Calculated properties

formula	symmetry	system	method	result
defect chalcopyrite CdAl₂Te₄	-	-	PBEsol, with HSE06's band energies	acoustic phonon contribution to electron resistivity (to the nearest 5%) 5 %; momentum relaxation time τm of electrons 57 fs; electron mobility μe along the most favorable axis, from full electron–phonon matrix elements 520 cm²/(V s); abs(S) at ne = 10¹⁸ cm⁻³ (same model) 280 uV/K; n-type density-of-states effective mass from HSE06 bands 0.24 mₑ; ab-plane electron mobility μe for tetragonal, trigonal or hexagonal symmetry 520 cm²/(V s)
K3Ag3As2	R-3m	-	PBEsol, with HSE06's band energies	acoustic phonon contribution to electron resistivity (to the nearest 5%) 0.00 %; momentum relaxation time τm of electrons 22 fs; electron mobility μe along the most favorable axis, from full electron–phonon matrix elements 190 cm²/(V s); abs(S) at ne = 10¹⁸ cm⁻³ (same model) 380 uV/K; n-type density-of-states effective mass from HSE06 bands 0.43 mₑ; ab-plane electron mobility μe for tetragonal, trigonal or hexagonal symmetry 190 cm²/(V s)
tetragonal CsSH	I4/m	-	PBEsol, with HSE06's band energies	acoustic phonon contribution to electron resistivity (to the nearest 5%) 5 %; momentum relaxation time τm of electrons 6 fs; electron mobility μe along the most favorable axis, from full electron–phonon matrix elements 20 cm²/(V s); abs(S) at ne = 10¹⁸ cm⁻³ (same model) 440 uV/K; n-type density-of-states effective mass from HSE06 bands 0.71 mₑ; ab-plane electron mobility μe for tetragonal, trigonal or hexagonal symmetry 20 cm²/(V s)
MgAl2GeN4	I-42m	-	PBEsol, with HSE06's band energies	acoustic phonon contribution to electron resistivity (to the nearest 5%) 20 %; momentum relaxation time τm of electrons 110 fs; electron mobility μe along the most favorable axis, from full electron–phonon matrix elements 570 cm²/(V s); abs(S) at ne = 10¹⁸ cm⁻³ (same model) 410 uV/K; n-type density-of-states effective mass from HSE06 bands 0.64 mₑ; ab-plane electron mobility μe for tetragonal, trigonal or hexagonal symmetry 570 cm²/(V s)
chalcopyrite AgAlS₂	-	-	PBEsol, with HSE06's band energies	acoustic phonon contribution to electron resistivity (to the nearest 5%) 5 %; momentum relaxation time τm of electrons 44 fs; electron mobility μe along the most favorable axis, from full electron–phonon matrix elements 320 cm²/(V s); abs(S) at ne = 10¹⁸ cm⁻³ (same model) 280 uV/K; n-type density-of-states effective mass from HSE06 bands 0.24 mₑ; ab-plane electron mobility μe for tetragonal, trigonal or hexagonal symmetry 300 cm²/(V s)
tetragonal Li₂CaSiO₄	I4̄2m	-	PBEsol, with HSE06's band energies	acoustic phonon contribution to electron resistivity (to the nearest 5%) 15 %; momentum relaxation time τm of electrons 15 fs; electron mobility μe along the most favorable axis, from full electron–phonon matrix elements 54 cm²/(V s); abs(S) at ne = 10¹⁸ cm⁻³ (same model) 360 uV/K; n-type density-of-states effective mass from HSE06 bands 0.50 mₑ; ab-plane electron mobility μe for tetragonal, trigonal or hexagonal symmetry 54 cm²/(V s)
tetragonal Zn₃BeO₄	I4̄2m	-	PBEsol, with HSE06's band energies	acoustic phonon contribution to electron resistivity (to the nearest 5%) 15 %; momentum relaxation time τm of electrons 44 fs; electron mobility μe along the most favorable axis, from full electron–phonon matrix elements 240 cm²/(V s); abs(S) at ne = 10¹⁸ cm⁻³ (same model) 300 uV/K; n-type density-of-states effective mass from HSE06 bands 0.31 mₑ; ab-plane electron mobility μe for tetragonal, trigonal or hexagonal symmetry 240 cm²/(V s)
trigonal ordered CuGa₀.₅Al₀.₅O₂	P3̄m1	-	PBEsol, with HSE06's band energies	acoustic phonon contribution to electron resistivity (to the nearest 5%) 10 %; momentum relaxation time τm of electrons 67 fs; electron mobility μe along the most favorable axis, from full electron–phonon matrix elements 260 cm²/(V s); abs(S) at ne = 10¹⁸ cm⁻³ (same model) 360 uV/K; n-type density-of-states effective mass from HSE06 bands 0.56 mₑ; ab-plane electron mobility μe for tetragonal, trigonal or hexagonal symmetry 180 cm²/(V s)
tetragonal Ga₂SiTe	P4̄m2	carriers: electrons	PBEsol, with HSE06's band energies	acoustic phonon contribution to electron resistivity (to the nearest 5%) 20 %; n-type density-of-states effective mass from HSE06 bands 0.33 mₑ; conduction-band valley factor 1.0
AgCd2AlTe4	I-42m	-	PBEsol, with HSE06's band energies	acoustic phonon contribution to electron resistivity (to the nearest 5%) 0.00 %; momentum relaxation time τm of electrons 77 fs; electron mobility μe along the most favorable axis, from full electron–phonon matrix elements 1000 cm²/(V s); abs(S) at ne = 10¹⁸ cm⁻³ (same model) 220 uV/K; n-type density-of-states effective mass from HSE06 bands 0.12 mₑ; ab-plane electron mobility μe for tetragonal, trigonal or hexagonal symmetry 1000 cm²/(V s)
trigonal Li₂MgO₂	P3̄m1	-	PBEsol, with HSE06's band energies	acoustic phonon contribution to electron resistivity (to the nearest 5%) 5 %; momentum relaxation time τm of electrons 36 fs; electron mobility μe along the most favorable axis, from full electron–phonon matrix elements 140 cm²/(V s); abs(S) at ne = 10¹⁸ cm⁻³ (same model) 360 uV/K; n-type density-of-states effective mass from HSE06 bands 0.53 mₑ; ab-plane electron mobility μe for tetragonal, trigonal or hexagonal symmetry 110 cm²/(V s)
trigonal InGeO₃	P3̄1m	-	PBEsol, with HSE06's band energies	acoustic phonon contribution to electron resistivity (to the nearest 5%) 5 %; momentum relaxation time τm of electrons 38 fs; electron mobility μe along the most favorable axis, from full electron–phonon matrix elements 280 cm²/(V s); abs(S) at ne = 10¹⁸ cm⁻³ (same model) 280 uV/K; n-type density-of-states effective mass from HSE06 bands 0.27 mₑ; ab-plane electron mobility μe for tetragonal, trigonal or hexagonal symmetry 240 cm²/(V s)
tetragonal NaCd₂InTe₄	I4̄2m	-	PBEsol, with HSE06's band energies	acoustic phonon contribution to electron resistivity (to the nearest 5%) 0.00 %; momentum relaxation time τm of electrons 54 fs; electron mobility μe along the most favorable axis, from full electron–phonon matrix elements 660 cm²/(V s); abs(S) at ne = 10¹⁸ cm⁻³ (same model) 240 uV/K; n-type density-of-states effective mass from HSE06 bands 0.14 mₑ; ab-plane electron mobility μe for tetragonal, trigonal or hexagonal symmetry 630 cm²/(V s)
tetragonal Ag₂BeSnS₄	I4̄	carriers: electrons	PBEsol, with HSE06's band energies	acoustic phonon contribution to electron resistivity (to the nearest 5%) 5 %; n-type density-of-states effective mass from HSE06 bands 0.23 mₑ
stannite CuZn₂GaSe₄	-	-	PBEsol, with HSE06's band energies	acoustic phonon contribution to electron resistivity (to the nearest 5%) 0.00 %; momentum relaxation time τm of electrons 95 fs; electron mobility μe along the most favorable axis, from full electron–phonon matrix elements 1300 cm²/(V s); abs(S) at ne = 10¹⁸ cm⁻³ (same model) 210 uV/K; n-type density-of-states effective mass from HSE06 bands 0.13 mₑ; relative contribution of acoustic modes to the resistivity of holes, to the nearest 5% 5 %
rhombohedral ZnAlAsS	R3m	-	PBEsol, with HSE06's band energies	acoustic phonon contribution to electron resistivity (to the nearest 5%) 5 %; momentum relaxation time τm of electrons 71 fs; electron mobility μe along the most favorable axis, from full electron–phonon matrix elements 650 cm²/(V s); abs(S) at ne = 10¹⁸ cm⁻³ (same model) 240 uV/K; n-type density-of-states effective mass from HSE06 bands 0.20 mₑ; ab-plane electron mobility μe for tetragonal, trigonal or hexagonal symmetry 560 cm²/(V s)